When the (010) surface of Cu2I3 (space group Cc) (6.1 Å film) is calculated with DFT-HSE06 (remark: doubtful: it includes the strain energy of another functional's geometry), the surface energy γ is 0.1 J m⁻².

When InSbTe4(010) surface (space group C2/m) (6.5 Å film) is calculated with DFT-PBEsol, the surface energy γ is 0.3 J m⁻².

When WPd4(001) surface (space group I4/m) (9.6 Å film) is calculated with DFT-PBEsol, the surface energy γ is 2.5 J m⁻².

We ran PET-MAD-S 1.6 (machine-learned potential) on Zr3RhN(110) surface (space group Cmcm) (6.2 Å film) and found that its surface energy γ is 2.2 J m⁻².

We ran PET-OMat-S (machine-learned potential) on SrRhBi(010) surface (space group P21/m) (11.3 Å film) and found that its surface energy γ is 0.7 J m⁻².

We ran SevenNet-0 (machine-learned potential) on FeCo5(010) surface (space group Cmmm) (15.8 Å film) and found that its surface energy γ is 2.1 J m⁻².

We ran DFT-r2SCAN on the (110) surface of Pd4NiIn5 (space group P4/mmm) (4.5 Å film) and found that its surface energy γ is 0.9 J m⁻².

When IrPtGe2(001) surface (space group P21/m) (18.6 Å film) is calculated with r2SCAN+SOC (remark: doubtful: it includes the strain energy of another functional's geometry), the surface energy γ is 1.6 J m⁻².

When the (110) surface of Sr3CaS4 (space group P4/mmm) (11.8 Å film) is calculated with MACE-MPA-0 (machine-learned potential), the surface energy γ is 0.4 J m⁻².

When PbTi2O5(100) surface (space group Pmmn) (3.7 Å film) is calculated with WC (remark: doubtful: it includes the strain energy of another functional's geometry), the surface energy γ is 0.7 J m⁻².

When TaVSi(001) surface (space group Pnma) (15.7 Å film) is calculated with HSE12s (remark: doubtful: it includes the strain energy of another functional's geometry), the surface energy γ is 3.2 J m⁻².

We ran DFT (LDA) on Na2PtS2(010) surface (space group Immm) (16.5 Å film) (remark: doubtful: it includes the strain energy of another functional's geometry) and found that its surface energy γ is 0.5 J m⁻².